Compound	System	Method	Remark	Closest nonbonded contact between adsorbate F and surface Ir [Å]	Largest adsorption-induced change in S-F bond length [Å]
SF6 on unpassivated, bare Ir(111)	coverage 0.98 per nm², intact	r²SCAN+rVV10	at best metastable, as a reacted form is lower in r2SCAN+rVV10	3.23	0.005